Calculated properties

With GGA-PBEsol, we obtain for RhNi6Au (P4/mmm) a net magnetization of 0.57 μB/atom.